First-principles data

rock-salt NiH by DFT (PBEsol) → volume 6.2 Å³ per atom
Mn₃Co₂₀B₆ in Fm3̄m by DFT (PBE) → largest spin moment on one atom 3.040 μB
TaZr₂C₃ in I4/mmm by revTPSS (remark: doubtful: it includes the strain energy of another functional's geometry) → formation energy -0.95 eV per atom
ordered Hf₀.₅Ti₀.₅O₂ in P2₁, [001] axis strained uniaxially by +3% by DFT (r2SCAN) → longest distance from O to its first shell of neighbours 2.271 Å, mean transverse strain -0.604 %
AgNiHfF7 in Cmcm by DFT (r2SCAN) → magnetic moment 0.20 μB per atom
VTaGe₄ in Pmc2₁ by SevenNet-0 (machine-learned potential) → volume 16.3 Å³ per atom
TiFeTe₄ in P2/m by BLYP (remark: not the ground state) → magnetic moment 0.14 μB per atom
BiSb in R3m, +4.5% biaxial strain in the (11-20) plane by DFT (r2SCAN) → energy relative to the unstrained cell 24.33 meV/atom, mean in-plane stress, positive in tension 2.302 GPa